Simulation summary

derived from VASP (r²SCAN) and from the RPA on formation and cohesion (on r²SCAN's orbitals) gives ordered CuI0.75Br0.25 in #8 an excess of the RPA's formation energy over the functional's of -0.04 eV per atom. derived from VASP (r²SCAN) and from the RPA on formation and cohesion (on r²SCAN's orbitals) predicts that Sc2TaN3 in #194 has an excess of the RPA's formation energy over the functional's of 0.10 eV per atom. derived from VASP (r²SCAN) and from the RPA on formation and cohesion (on r²SCAN's orbitals) predicts that TiCuSi in #62 has an excess of the RPA's formation energy over the functional's of 0.08 eV per atom. derived from VASP (r²SCAN) and from the RPA on formation and cohesion (on r²SCAN's orbitals) gives YPd15Sn4 in #123 an excess of the RPA's formation energy over the functional's of -0.08 eV per atom. derived from VASP (r²SCAN) and from the RPA on formation and cohesion (on r²SCAN's orbitals) gives CuGaCl4 in I-4 an excess of the RPA's formation energy over the functional's of -0.01 eV per atom. derived from VASP (r²SCAN) and from the RPA on formation and cohesion (on r²SCAN's orbitals) predicts that Sc2VON2 in #71 has an excess of the RPA's formation energy over the functional's of 0.15 eV per atom. derived from ABINIT (r²SCAN) and from the RPA on formation and cohesion (on r²SCAN's orbitals) predicts that PtSe in #131 has an excess of the RPA's formation energy over the functional's of 0.03 eV per atom. derived from ABINIT (r²SCAN) and from the RPA on formation and cohesion (on r²SCAN's orbitals) gives La3RhSe2 in P-3m1 an excess of the RPA's formation energy over the functional's of 0.15 eV per atom. derived from VASP (r²SCAN) and from the RPA on formation and cohesion (on r²SCAN's orbitals) gives Sc2CrN3 in #164 an excess of the RPA's formation energy over the functional's of 0.14 eV per atom. derived from VASP (r²SCAN) and from the RPA on formation and cohesion (on r²SCAN's orbitals) gives indium fluoride in #167 an excess of the RPA's formation energy over the functional's of 0.12 eV per atom. derived from VASP (r²SCAN) and from the RPA on formation and cohesion (on r²SCAN's orbitals) predicts that KCuTe in #194 has an excess of the RPA's formation energy over the functional's of -0.04 eV per atom. derived from VASP (r²SCAN) and from the RPA on formation and cohesion (on r²SCAN's orbitals) gives Sc4SnO in #15 an excess of the RPA's formation energy over the functional's of 0.02 eV per atom. derived from VASP (r²SCAN) and from the RPA on formation and cohesion (on r²SCAN's orbitals) gives Ni3Cu13 in #38 an excess of the RPA's formation energy over the functional's of -0.01 eV per atom. derived from our DFT code (r²SCAN) and from the RPA on formation and cohesion (on r²SCAN's orbitals) predicts that SrNiF6 in P42/mcm has an excess of the RPA's formation energy over the functional's of 0.22 eV per atom. derived from our DFT code (r²SCAN) and from the RPA on formation and cohesion (on r²SCAN's orbitals) predicts that chalcopyrite CuGaSe2 in I-42d has an excess of the RPA's formation energy over the functional's of -0.04 eV per atom.